Within r2SCAN meta-GGA, decohesion at a (001) layer of interstitial boron atoms in MoSi2 (No. 139) (C11b, B areal density 2.44 atoms/nm², i.e. 1 per 4 primitive cells of the cleavage plane, no net charge, cleavage between layers separated by 1.33 Å, symmetric Si termination) (remark: not checked against measurements) is found to have a change in relaxed work of separation per B atom (bulk-to-surface segregation energy, negative if embrittling) of -2.47 eV, a relative change in relaxed cleavage energy compared with the pristine crystal of -19.6 % and an energy per unit cross-sectional area to cleave into two relaxed surfaces of 3.96 J/m2.

Decohesion at a (111) layer of interstitial boron atoms in Ir (No. 225) (1 B per 4 primitive in-plane unit cells (planar density 3.91 × 10¹⁴ cm⁻²), electrically neutral cell, fracture plane between layers initially 2.22 Å apart) was studied in r2SCAN meta-GGA (remark: not checked against measurements), where its change in relaxed work of separation per B atom (bulk-to-surface segregation energy, negative if embrittling) equals -1.31 eV, its relative change in relaxed cleavage energy compared with the pristine crystal equals -16.3 % and its energy per unit cross-sectional area to cleave into two relaxed surfaces equals 4.22 J/m2.